Computed values

bond scission of adsorbed NCCN that gives CCN* and N* on iridium (111)
functional: RPBE//rev-vdW-DF2
remark: not checked against measurements
reaction energy (each species adsorbed separately): -1.07 eV

adsorbate-free m-HfO2(-111), etch step SF6(g) → 3 F (each on 1 Hf) + SF3 (near the surface, with no covalent bond to it), where the SF3 is held as a cation (SF6 breaking its S-F bond), 1.31 nm² cell
functional: r2SCAN+rVV10
remark: not checked against measurements; the path was followed in a higher electronic state
reaction energy (from the separated reactants to the product): -0.82 eV

reaction Pt(MeCp)(CH3)3* + H* → Pt(MeCp)(CH3)2* + CH4* on Si-terminated PtSi(011) (axes b < a < c)
functional: optB88-vdW//rev-vdW-DF2
remark: this method puts whole depositions too far uphill
reaction energy (each species adsorbed separately): -1.79 eV

(2×2)-O/Ru(0001) with 1/4 ML of O at hcp sites, reaction MoOCl4 → MoOCl3* + Cl*, 1.01 nm² cell
functional: rev-vdW-DF2//r2SCAN+rVV10
remark: not checked against measurements
reaction energy (from the separated reactants to the adsorbed products, with the surface annealed): -3.66 eV

amorphous Si3N4, surface groups: 4.3 NH2/nm² + 4.3 NH/nm², reaction [C5H7O2]* + Mo(CO)6 → [C5H7O2]Mo(CO)5* + CO at a full inhibitor layer of acetylacetone (enol) (bound by Hacac + NH2* → C5H7O2* + NH3; 3.4 per nm²), less one molecule per cell,, 1.16 nm² cell
functional: optB88-vdW//r2SCAN+rVV10
remark: not checked against measurements; its edge-sharing tetrahedra may be unusually reactive; one patch of a glass that a learned potential made; the slab has a lower form
reaction energy (from the separated reactants to the adsorbed products): -0.35 eV
reaction energy (from the separated reactants to the separated products): -0.14 eV

bond scission of adsorbed CH3CH2CH2CH2 that gives CH3CH2CH2CH* and H* on tungsten (110)
functional: rev-vdW-DF2
remark: not checked against measurements
reaction energy (each species adsorbed separately): -0.54 eV

bond-breaking step that turns adsorbed CNH2 into adsorbed CNH plus hydrogen adatom on Al/Ni-terminated NiAl(110)
functional: optB88-vdW//rev-vdW-DF2
remark: not checked against measurements
reaction energy (each species adsorbed separately): -0.15 eV

amorphous SiO2 with 4.1 OH per nm², reaction O-H* + TiCl4 → O-TiCl3* + HCl at a full inhibitor layer of bis(dimethylamino)dimethylsilane (bound by SiMe2(NMe2)2 + H* → SiC4H12N* + C2H7N; 2.1 per nm²), less one molecule per cell,, 1.45 nm² cell
functional: rev-vdW-DF2//r2SCAN+rVV10
remark: not checked against measurements; one patch of a glass that a learned potential made; the reference layer relaxed to a lower form; the slab has a lower form
reaction energy (from the separated reactants to the adsorbed products): 0.06 eV
reaction energy (from the separated reactants to the separated products): 0.27 eV

splitting of SiF2CH3* into CH3* and SiF2* on the TaSi2(10-12) surface with silicon as the outermost layer
functional: rev-vdW-DF2
remark: not checked against measurements
reaction energy (each species adsorbed separately): 0.11 eV

MgF2(110), ligand transfer F* + Hacac → acac* + HF, which hands acac to a top Mg atom (originally bonded to 5 F), 1.58 nm² cell
functional: RPBE//r2SCAN+rVV10
remark: not checked against measurements; the product has a lower form
reaction energy (from the separated reactants to the separated products): 1.25 eV
desorption energy of the gaseous product: 0.21 eV

dissociation of adsorbed MoO2Cl2 into adsorbed MoOCl2 and O on O-precovered Mo(110) (6.2 O atoms per nm²), 1.12 nm² cell
functional: r2SCAN+rVV10//rev-vdW-DF2
remark: this method puts whole depositions too far uphill; the layer rearranges into a higher form than its reference, and a lower one may exist; an adsorbed state may be short-lived; it may split as it lands
reaction energy (each species adsorbed separately): 0.04 eV

Al(CH3)3F* → Al(CH3)2F* + CH3* on Rh(111)
functional: optB88-vdW//rev-vdW-DF2
remark: this method puts whole depositions too far uphill; a bond is so stretched that an adsorbate may be little more than its pieces; a pose with a barely broken bond is lower
reaction energy (each species adsorbed separately): -1.21 eV

SiBrCl3* → SiCl3* + Br* on the Si-terminated Mo5Si3(110) surface
functional: rev-vdW-DF2
remark: not checked against measurements
reaction energy (each species adsorbed separately): -1.81 eV

reaction Mo(N(CH3)2)3(NH)* → Mo(HN(CH3)2)(N(CH3)2)2N* on Mo/N-terminated β-Mo2N(001)
functional: optB88-vdW//rev-vdW-DF2
remark: this method puts whole depositions too far uphill
reaction energy (each species adsorbed separately): 0.05 eV

elementary step Me-amd_ads + H2O_ads → HMe-amd_ads + OH_ads on the (111) facet of Cu, HMe-amd: N,N'-dimethylacetamidine, Me-amd: N,N'-dimethylacetamidinate
functional: optB88-vdW//rev-vdW-DF2
remark: not checked against measurements
reaction energy (each species adsorbed separately): -0.03 eV

reaction AlCpCl2* → AlCpCl* + Cl* on Al/Co-terminated CoAl(110)
functional: RPBE//rev-vdW-DF2
remark: this method puts whole depositions too far uphill
reaction energy (each species adsorbed separately): -0.15 eV